DFT results

PBEsol gives At2 Cl2 Cs2 Pb1 (I4/mmm, no. 139) (under uniaxial strain of +1% in the [110] direction) a lowest optical phonon frequency at Γ (imaginary shown as negative) of 19.05 1/cm, a one-third of the trace of the high-frequency dielectric tensor of 4.121 and a mean long-wavelength refractive index of 2.030.
r2SCAN predicts that 2H-gold (under uniaxial strain of +1% in the [11-20] direction) has a lowest optical phonon frequency at Γ (imaginary shown as negative) of 33.46 1/cm.
r²SCAN+D3(BJ) gives Ac1 Hg1 I1 O6 (P312, no. 149) (+3% biaxial strain parallel to (0001), zero out-of-plane strain) a lowest optical phonon frequency at Γ (imaginary shown as negative) of 38.55 1/cm, a one-third of the trace of the high-frequency dielectric tensor of 3.904 and a mean long-wavelength refractive index of 1.976.
r2SCAN predicts that strontium metasilicate (SrSiO3) (R-3, no. 148) has a lowest optical phonon frequency at Γ (imaginary shown as negative) of 144.1 1/cm.
PBEsol gives Hf2 Rh1 Ru1 (Fm-3m, no. 225) a lowest optical phonon frequency at Γ (imaginary shown as negative) of 147.8 1/cm.
r2SCAN gives VMn2Si (Fm-3m) (at 7.5 GPa) a lowest optical phonon frequency at Γ (imaginary shown as negative) of 279.1 1/cm.
HSE06 gives palladium monogermanide (PdGe) (P2_13, no. 198) (external pressure of 15 GPa) a lowest optical phonon frequency at Γ (imaginary shown as negative) of 65.90 1/cm.
PET-OMat-S (machine-learned potential) gives ordered Sn0.5Si0.5C3 (P3m1, no. 156) a lowest optical phonon frequency at Γ (imaginary shown as negative) of 105.7 1/cm.
HSE06 predicts that Al1 Cd1 Ir2 (P4/mmm, no. 123) has a lowest optical phonon frequency at Γ (imaginary shown as negative) of 102.8 1/cm.
LDA predicts that Al2 O8 P1 Sb1 (Cmmm, no. 65) has a lowest optical phonon frequency at Γ (imaginary shown as negative) of 166.7 1/cm, a one-third of the trace of the high-frequency dielectric tensor of 3.803 and a mean long-wavelength refractive index of 1.950.
PBEsol predicts that Sc3IrGaAl2Ge2 (Amm2) has a lowest optical phonon frequency at Γ (imaginary shown as negative) of 123.0 1/cm, a dimensionless electron–phonon coupling λ_el-ph of 0.249 and a 300 K electron mean free path of 8.431 nm.
PBEsol predicts that RbCsPtC2 (P3m1) has a lowest optical phonon frequency at Γ (imaginary shown as negative) of 31.47 1/cm.
PBEsol gives O2 P2 S1 (P-3m1, no. 164) a lowest optical phonon frequency at Γ (imaginary shown as negative) of 96.98 1/cm.
HSE06 predicts that Ti4Ni4In2SbP (I-4) has a lowest optical phonon frequency at Γ (imaginary shown as negative) of 102.2 1/cm.
PBEsol predicts that Au1 Ca1 Ge2 Pt1 (I-4m2, no. 119) has a lowest optical phonon frequency at Γ (imaginary shown as negative) of -29.18 1/cm.
r²SCAN+D3(BJ) gives alpha-nitrogen (N) (external pressure of 2 GPa) (remark: doubtful: the result may have an error that comes from the set-up or the analysis) a lowest optical phonon frequency at Γ (imaginary shown as negative) of 43.23 1/cm.
PET-MAD-S 1.6 (machine-learned potential) predicts that In1 O8 Sb1 V2 (P2, no. 3) (at the lattice parameters of BiSbV2O8) has a lowest optical phonon frequency at Γ (imaginary shown as negative) of -101.9 1/cm.
r2SCAN gives ordered Cd0.5Zn0.5Se0.75Te0.25 (Pm, no. 6) (+6.75% [001]/[010] shear strain) a lowest optical phonon frequency at Γ (imaginary shown as negative) of 34.90 1/cm.
PET-OMAD-S (machine-learned potential) gives Al2 As4 In3 N1 (R3m, no. 160) a lowest optical phonon frequency at Γ (imaginary shown as negative) of 31.10 1/cm.
HSE06 gives O1 Ti3 (R-3c, no. 167) (at the lattice parameters of Zr3O) a lowest optical phonon frequency at Γ (imaginary shown as negative) of -57.53 1/cm.
r2SCAN predicts that In5P4Sb (Imm2) (-2.4% biaxial strain in the (100) plane) has a lowest optical phonon frequency at Γ (imaginary shown as negative) of 41.48 1/cm.
GFN1-xTB (tight binding) gives GaAl4BAs6 (Cm) a lowest optical phonon frequency at Γ (imaginary shown as negative) of 28.56 1/cm.
PBEsol gives zinc blende cadmium telluride (F-43m, no. 216) (+3% [001]/[110] shear strain) a lowest optical phonon frequency at Γ (imaginary shown as negative) of 140.2 1/cm.
MACE-MPA-0 (machine-learned potential) predicts that CsCl-type IrAl (+2.25% biaxial strain parallel to (110), zero out-of-plane strain) has a lowest optical phonon frequency at Γ (imaginary shown as negative) of 200.8 1/cm.
PBEsol predicts that Nb8 Ni3 Ru1 (C2/m, no. 12) ((001) in-plane biaxial strain of -3%) has a lowest optical phonon frequency at Γ (imaginary shown as negative) of 79.19 1/cm.
HSE06+D3(BJ) predicts that Hf1 Se6 Ti1 Zr1 (P312, no. 149) has a lowest optical phonon frequency at Γ (imaginary shown as negative) of 63.14 1/cm.
rVV10 gives AgAuBr2Cl2 (P-1) a lowest optical phonon frequency at Γ (imaginary shown as negative) of 26.57 1/cm.
Stillinger-Weber (force field) predicts that ordered ZnS0.75Se0.25 (Pmm2, no. 25) has a lowest optical phonon frequency at Γ (imaginary shown as negative) of 82.89 1/cm.
GFN1-xTB (tight binding) predicts that C1 Si5 (P3m1, no. 156) has a lowest optical phonon frequency at Γ (imaginary shown as negative) of 95.03 1/cm.
r2SCAN predicts that PdAu7 (Fm-3m) has a lowest optical phonon frequency at Γ (imaginary shown as negative) of 56.52 1/cm.
r2SCAN gives Co1 Sc1 Zn1 Zr1 (P4mm, no. 99) (+3% [001]/[100] shear strain) a lowest optical phonon frequency at Γ (imaginary shown as negative) of 132.2 1/cm.
SevenNet-0 (machine-learned potential) gives B1 Mg2 (P-3m1, no. 164) a lowest optical phonon frequency at Γ (imaginary shown as negative) of 48.75 1/cm.